Calculated properties

IrSn2 (P42/mnm) / PET-OMat-S (machine-learned potential) / energy relative to the Fm-3m structure: 80.45 meV/atom